Computed values

Crystal, System, Functional, Remark, Thermochemical threshold energy at 0 K [eV]
the gas-phase dissociative electron attachment e⁻ + SiF3(SMe) → SiF3⁻ + SMe, -, B2GP-PLYP-D3(BJ)//ωB97X-D3(BJ), not checked against measurements, 1.62
"dissociative (e,2e) reaction of gas-phase SF5Cl leading to neutral SF5 and the Cl⁺ ion", -, B2GP-PLYP-D3(BJ)//ωB97X-D3(BJ), not checked against measurements, 15.23
gas-phase dissociative ionization e⁻ + CoCl2(NMe3) → CoCl(NMe3) + Cl⁺ + 2 e⁻, -, B2GP-PLYP-D3(BJ)//ωB97X-D3(BJ), not checked against measurements; spin-contaminated, 16.42
gas-phase dissociative electron attachment e⁻ + dmae → CH2NMe2⁻ + HCHO, parent molecule: 2-dimethylaminoethoxyl radical, CCSD(T)//ωB97X-D3(BJ), not checked against measurements, 0.34
gas-phase electron-impact dissociative ionization e + TaF3(NH2) → TaF3⁺ + NH2 + 2e, -, r²SCAN-D4//ωB97X-D3(BJ), not checked against measurements, 11.82
the gas-phase dissociative ionization e⁻ + AuF → Au + F⁺ + 2 e⁻, -, B2GP-PLYP-D3(BJ)//ωB97X-D3(BJ), not checked against measurements, 20.28
"dissociative electron ionisation of an isolated SiHBr molecule into SiH⁺, atomic bromine and 2 outgoing electrons", -, CCSD(T)//ωB97X-D3(BJ), not checked against measurements, 11.61
gas-phase dissociative electron attachment e⁻ + Te(NMe2)(OH) → Te(OH) + NMe2⁻, -, B2GP-PLYP-D3(BJ)//ωB97X-D3(BJ), not checked against measurements, 1.54